{"compound": "baddeleyite-type HfO2", "system": "lithium-yttrium pair (Li_i–Y_Hf), charge +1, spin 1/2, about C1 symmetry, nucleus: Hf with 7 O at 2.04 to 2.20 Å, 2.1 Å from the atom with the most spin", "method": "DD-PBE0 on HSE06 geometries", "remark": "a lower, rearranged state exists", "spin density integrated over the atom's Voronoi cell [electrons]": -0.017}